{"compound": "Mn₆Co₅Ga", "space_group": "Cmmm", "method": "DFT-HSE06", "calculated band gap E_g [eV]": 0.00}
{"compound": "Sr₂HgGe", "space_group": "Fm3̄m", "system": "(1 1 0) surface, 13.6 Å film", "method": "DFT-HSE06", "calculated band gap E_g [eV]": 0.00}
{"compound": "ordered K₂.₅Li₀.₅Sb", "space_group": "R3̄m", "method": "HSE03", "calculated band gap E_g [eV]": 0.93}
{"compound": "rocksalt sodium chloride", "space_group": "Fm3̄m", "method": "PBEsol+D3(BJ)", "calculated band gap E_g [eV]": 5.24, "measured": "band gap = 8.81 eV"}
{"compound": "CrSb3S8", "space_group": "R-3m", "method": "DFT-HSE06", "calculated band gap E_g [eV]": 0.00}
{"compound": "TiCoNiZn", "space_group": "I4̄m2", "system": "(1 0 0) surface, 7.7 Å film", "method": "DFT-r2SCAN", "calculated band gap E_g [eV]": 0.00}
{"compound": "Na6CdGe2", "space_group": "C2/m", "method": "DFT-PBEsol", "calculated band gap E_g [eV]": 0.00}
{"compound": "ordered Al₀.₅Ga₀.₅SI", "space_group": "Pc", "method": "BEEF-vdW", "calculated band gap E_g [eV]": 1.23}